DFT results

According to transition-state theory on rev-vdW-DF2//r2SCAN+rVV10, the reaction [C5H9O2]* + Mo(CO)6 → [C5H9O2]Mo(CO)5* + CO at a full inhibitor layer of pivalic acid (bound by tBuCOOH + OH* → C5H9O2* + H2O; 2.8 per nm²) on amorphous SiO2 with 4.1 OH per nm² (1.45 nm² cell, gas at 10 Pa) (remark: not checked against measurements; one patch of a glass that a learned potential made; the slab has a lower form; with estimated vibrations) has a common logarithm of the net per-site reaction rate in s⁻¹ at 150 °C, competition from other reactions ignored of -12.6, a common logarithm of the net per-site reaction rate in s⁻¹ at 250 °C, competition from other reactions ignored of -10.1 and a common logarithm of the net per-site reaction rate in s⁻¹ at 350 °C, competition from other reactions ignored of -8.5.